First-principles data

Compound & Space group & System & Method & Result & expt. \\
\hline
AuZrMg2 & P3 & - & r2SCAN & mass per unit volume 6.93 g/cm3; E_hull (compound itself excluded from the hull) 45 meV/atom; crystal binding energy relative to isolated atoms 3.50 eV/atom; DOS at E_F 0.55 per eV per atom & - \\
BaNaAs & P6_3/mmc & - & HSEsol & enthalpy of formation -1.0 eV/atom & - \\
Cr(OH)Cl2 & Fddd & - & r²SCAN+U & maximum local moment m_max 2.43 Bohr magnetons; net magnetization 0.00 T; energy of the lowest non-ferromagnetic order relative to the ferromagnetic state -6 meV per magnetic atom & - \\
Cr5B3 & I4/mcm & (213) surface, no spin & r2SCAN & E_surf 3.4 J/m^2 & - \\
Mn2VO5 & C2/c & transition: Néel & HSE06 fit to orders & Néel temperature in the mean-field approximation from a fit to HSE06 energies of magnetic configurations 133 K; paramagnetic Curie temperature θ_p by energy-mapping analysis with HSE06 -117 K & - \\
SbSeI & Pnma & - & r²SCAN+rVV10 & mass per unit volume 5.67 g/cm3; E_hull (compound itself excluded from the hull) -42 meV/atom; crystal binding energy relative to isolated atoms 2.68 eV/atom & density 5.8 g/cm³ (single crystal) \\
Sn4TeS3 & Pm-3m & - & r²SCAN+rVV10 & magnetization M 0.0 μB/atom & - \\
CsCl-type rubidium fluoride & - & - & r2SCAN & mass per unit volume 4.51 g/cm3; E_hull (compound itself excluded from the hull) 52 meV/atom; crystal binding energy relative to isolated atoms 3.63 eV/atom & RbF (NaCl structure, Fm-3m): cohesive energy 3.54 eV per atom; RbF (rock salt, Fm-3m): density 3.843 g/cm³ (300 K, X-ray density) \\